Q: What does r2SCAN+D3(BJ) give for monoclinic P4Se3S3 (#4)?
A: The alloy formation enthalpy from the P21/c parent compounds P2S3 and P2Se3 is 3.027 meV per atom.